{"compound": "phosphosilicate glass with one P to eight Si (modelled as Si32P4O74)", "system": "reaction P-O + H2 → P-H + H-O of one molecule with one P-O bond, at one 1.57 Å bond picked as typical, with the attacked P bonded to 4 O, and the leaving O to 1 P and 1 Si at an angle of 153° to the bond, in the product", "method": "r2SCAN+rVV10", "remark": "the glass is a bond-switching model", "Bader charge of the attacked P [e]": 3.49, "Bader charge of the leaving O [e]": -1.48, "Bader charge of the molecule's attacking H [e]": -0.49, "Bader charge of the transferred H [e]": 0.66}
{"compound": "borophosphosilicate glass (Si₂₈B₆P₄O₇₅, B:P:Si = 3:2:14)", "system": "reaction P=O + H2O → P(OH)-OH of one molecule with one P=O bond, at one 1.45 Å bond picked for a low transition state, with the attacked P bonded to 4 O, and the double bond's O to 1 P, at the transition state", "method": "r2SCAN+rVV10", "remark": "the glass is a bond-switching model; other bonds change too; the highest of 2 saddles; a higher saddle may lie on the way", "Bader charge of the attacked P [e]": 3.76, "Bader charge of the double bond's O [e]": -1.37, "Bader charge of the molecule's O [e]": -1.43, "Bader charge of the transferred H [e]": 0.65}